Computed values

PET-OMat-S (machine-learned potential) run on Mn3Co4Si in I4/mmm finished: lowest ω_opt(Γ) (< 0 if imaginary) = 180.9 cm-1
GLLB-SC run on Pb6STe5 in C2/m, No. 12, (010) in-plane biaxial strain of +2%, no out-of-plane cell relaxation finished: hole effective mass m_h* harmonically averaged over directions = 0.197 m₀